Computed values

A two-dimensional crystal of Ge1 Se4 Sn1 in C2/m, no. 12 (2-layer) was studied in MACE-MPA-0+D3(BJ) (machine-learned potential), where its cleavage energy equals 0.4 J/m2. Within PBEsol, Zn4Te3S in P-43m is found to have a maximum phonon frequency at Γ (simulation cell) of 261.1 cm-1. Within PBEsol, a Co1 Ir1 Ni1 Si6(100) slab in I4mm, no. 107 (thickness t = 7.7 Å) is found to have a surface energy per unit area of 1.6 J/m2. Within PBEsol, Bi1 O4 Ta1 in Pmn21, no. 31 is found to have an enthalpy of formation of -2.1 eV/atom.